First-principles data

## diffusion of the pair of substitutional Si and a vacancy on Hf sites in bulk monoclinic HfO2, charge state -4
r²SCAN results
remark: this method missed its lab check; no finite-size charge correction
migration barrier: 4.22 eV

## TaN in Fm-3m, cleavage on the (111) plane, cut between atomic planes 1.27 Å apart, with Ta outermost on one side and N on the other
RPBE on rescaled r2SCAN geometries results
remark: not checked against measurements; in r2SCAN the structure is unstable, or nearly so, even before it's strained; the slab has begun to turn into another phase
rigid work of separation (both faces together, unrelaxed): 4.74 J/m²